Simulation summary

- InxGa1−xN (x = 0.0625)/InxAl1−xN (x = 0.125) interface, pseudomorphic on GaN(0001): HSE06 with spin–orbit coupling (remark: this method failed a lab check: barrier for holes) hole barrier from the first layer into the second 0.541 eV
- TiN(001) on TiO2(101) (anatase structure): r²SCAN+rVV10 with HSE06 band edges electron barrier 0.08 eV
- tetragonal SnO(001) covered by cubic MgO(100): r²SCAN+rVV10 work of separation 0.29 J/m², shortest distance across 3.53 Å, interface dipole -0.33 eV
- P-6m2 WN(0001) on P-3m1 MgO2H2(0001): r²SCAN+rVV10 (remark: this method failed a lab check: work of separation) work of separation 0.57 J/m²
- orthorhombic Mg2PN3(100)/tetragonal BaWO4(101) stack: r²SCAN+rVV10 with HSE06 band edges valence offset (film less substrate) 3.89 eV, conduction offset (film less substrate) 2.82 eV
- hexagonal MnAs(10-10) covered by cubic SrHg(100): r²SCAN+rVV10 work of separation 1.60 J/m², shortest distance across 2.88 Å, contact potential -1.90 eV
- film of BeCo on ZnO(0001): r²SCAN with HSE06 band edges (remark: this method failed its lab check) electron barrier -1.10 eV, hole barrier 3.60 eV
- Hf on ZnSe(110): r²SCAN with HSE06 band edges (remark: this method failed a lab check: a barrier's change between two contacts on one III–V crystal; this method failed a lab check: a barrier's change between two nitrides or other such compounds on Si or Ge) electron barrier 0.51 eV, hole barrier 1.78 eV
- Ti2Pd3 on GaAs(110): DFT (r2SCAN) interface energy 0.35 J/m²
- IrRe on amorphous Al2O3: DFT (r2SCAN) (remark: a learned potential made the glass) work function of the parted electrode 4.899 eV, unrelaxed work of separation 1.756 J/m²
- InxAl1−xSb (x = 0.1875)/GaSb interface, pseudomorphic on In0.1875Al0.8125Sb(001): HSE06 with spin–orbit coupling electron barrier from the first layer into the second -0.714 eV, hole barrier from the first layer into the second -0.463 eV, calculated first layer's gap 1.482 eV, calculated second layer's gap 0.305 eV
- Rh(001) on OsO2(110) (rutile structure): r²SCAN+rVV10 work of separation 2.70 J/m², work of adhesion (at most twice the metal's surface energy) 2.70 J/m², contact angle 97 degrees, spacing 1.50 Å